| compound | symmetry | theory | remark | result |
|---|---|---|---|---|
| LaMg4Ag2 | Cmmm | DFT-r2SCAN | metallic, and in good metals electrons carry most of the heat | ratio of bulk to shear moduli (K/G) 2.61; longitudinal sound velocity 4.10 km s⁻¹; transverse sound velocity 2.06 km s⁻¹; average sound velocity 2.31 km s⁻¹; Debye temperature T_D 240 K; minimum lattice contribution to the thermal conductivity 0.56 W m⁻¹ K⁻¹ |
| TlInGeSe3 | P21/m | r2SCAN+rVV10 | - | calculated E_g^dir 0.87 eV; calculated energy gap including spin-orbit interaction 0.46 eV |
| MgMn10N8 | C2/m | DFT-r2SCAN | - | atomic volume 10.3 Å^3/atom |
| Sr₂FeCO₃F₅ | P2₁/c | r2SCAN+U shifted to the HSE06 gap | - | refractive index along the b axis at 589 nm 1.53; refractive index at 589 nm at 37° to the c axis 1.60; index of refraction at 53° to the a-axis for a wavelength of 589 nm 1.64 |